Simulation summary

According to PBEsol ΔSCF on r²SCAN+rVV10 geometries, a surface Ta atom (bonded to H and 10 Ta, and to Si of the adsorbate; level with the adsorbate-free surface's top heavy atom) beside reacted SiH2Cl2 (split into SiH (on Ta), H (on Ta) and 2 × Cl (on Ta)) on bare Ta(110) (coverage 0.81 per nm²) (remark: its lab check passed, but had no case like this; other products may be lower) has a binding energy of the Ta 4f7/2 photoemission line (zero at the Fermi level, calibrated using one measured line) of 21.78 eV and a XPS chemical shift of Ta 4f7/2 from the substrate component of 0.22 eV.